Simulation summary

Within r²SCAN, substitutional Ca on the In site in Al$_3$InP$_4$ in P-43m (ordered phase of the alloy) is found to have a closest calcium–phosphorus distance, charge state 0 of 2.69 Å, an off-center displacement of Ca (charge state 0) of 0.24 Å, a closest calcium–phosphorus distance, charge state -1 of 2.69 Å and an off-center displacement of Ca (charge state -1) of 0.02 Å.